## gaseous RuCl4
ωB97M(2)//PBE0-D3(BJ) results
remark: a ground state's spin is unsure
energy of the quintet relative to the singlet: 38.0 kJ/mol
energy of the triplet relative to the singlet: 37.2 kJ/mol

## gaseous RuBr4
ωB97M-V//PBE0-D3(BJ) results
energy of the quintet relative to the singlet: 31.4 kJ/mol
energy of the triplet relative to the singlet: 31.1 kJ/mol

## gaseous Co(OAc)3
ωB97M(2)//PBE0-D3(BJ) results
energy of the quintet relative to the singlet: 133.5 kJ/mol
energy of the triplet relative to the singlet: 98.5 kJ/mol